Computed values

With r2SCAN+rVV10, we obtain for CF<sub>4</sub> adsorbed on hydroxylated wurtzite ZnO(0001) with 5.6 bridging OH per nm² (molecular adsorption, coverage 0.92 nm⁻²) (remark: the slab has an unscreened polarization field) a shortest nonbonded distance from adsorbate F to surface Zn of 3.00 Å and a largest change in C-F bond length on adsorption of 0.006 Å.